Calculated properties

monoclinic S5SeTi2 [Pm]
functional: r2SCAN+D3(BJ)
E_mix (ref. TiS3 and TiSe3, both P21/m): 3.684 meV atom⁻¹

monoclinic SSe5Ti2 [Pm]
functional: r2SCAN+D3(BJ)
E_mix (ref. TiS3 and TiSe3, both P21/m): 5.855 meV atom⁻¹